Calculated properties

r2SCAN+rVV10 run on IrAl3(001) surface [Cmcm, #63], 12.7 Å film finished: work function φ = 4.41 eV
DFT (PBEsol) run on CaNiGa2(001) surface [Cmcm, #63], 17.2 Å film finished: work function φ = 4.15 eV
r2SCAN+SOC run on Nb3Se2, neutral Nb-site vacancy (10-fold site) in a sheet, 45-atom cell finished: work function φ = 4.14 eV
DFT-LDA run on BaRh2In, film, in (10-10) orientation,, about 12 Å thick (on the ordered crystal's own axes), with Co for the outermost Rh finished: work function φ = 2.56 eV
r2SCAN meta-GGA run on La3Ni(100) surface [Pnma, #62], 7.0 Å film finished: work function φ = 2.84 eV
PBEsol+SOC run on Fe4Co3Pd(100) surface [I4/mmm, #139], 3.8 Å film finished: work function φ = 4.70 eV
r2SCAN meta-GGA run on HfCoNiGa(110) surface [F-43m, #216], 4.2 Å film finished: work function φ = 3.97 eV
HISS run on Ti2TaGe6(001) surface [C222, #21], 13.5 Å film finished: work function φ = 4.23 eV
TM run on Ge3Te4, (001) film, about 12 Å thick, with Se for the outermost Te finished: work function φ = 5.04 eV
WC run on CuIn(10-10) surface [P6/mmm, #191], 10.7 Å film finished: work function φ = 4.16 eV
HISS run on MnRh2Al [Fm-3m], (110) surface, 8.4 Å film finished: work function φ = 4.52 eV
r2SCAN meta-GGA run on Ti3CrN4 [R-3m], (11-20) surface, 4.5 Å film (remark: doubtful) finished: work function φ = 3.80 eV
HISS+SOC run on cubic Rb3Bi(110) surface, 15.8 Å film finished: work function φ = 2.47 eV
HSEsol run on Au3In2Sb(010) surface [Cmcm, #63], 11.1 Å film finished: work function φ = 4.29 eV
HISS run on Pd2Au2Ag3 [C2/m], (100) surface, 8.8 Å film (remark: doubtful) finished: work function φ = 4.43 eV
HSE06 hybrid DFT run on MnFe2Ni(110) surface [P4mm, #99], 5.2 Å film finished: work function φ = 4.21 eV
r2SCAN meta-GGA run on Fe6Co2N(101) surface [I4/mmm, #139], 8.2 Å film finished: work function φ = 4.69 eV
r2SCAN meta-GGA run on Ir3Co4 [R3m], (11-20) surface, 6.6 Å film (remark: doubtful) finished: work function φ = 4.58 eV
DFT-LDA run on MgYScAl [F-43m], (110) surface, 7.5 Å film finished: work function φ = 3.48 eV
BEEF-vdW run on Fe3PtPd2(110) surface [Pmmm, #47], 8.7 Å film finished: work function φ = 5.02 eV
r2SCAN meta-GGA run on Y4ScAu5(110) surface [P4/mmm, #123], 7.4 Å film finished: work function φ = 3.36 eV
SG4 run on YbAu2Si2 [I4/mmm], (100) surface, 8.5 Å film finished: work function φ = 4.24 eV
DFT (PBEsol) run on MgLa2Zn [Fm-3m], (110) surface, 10.7 Å film finished: work function φ = 3.06 eV
r2SCAN+SOC run on Ti3TaMo8(001) surface [Immm, #71], 14.3 Å film finished: work function φ = 4.12 eV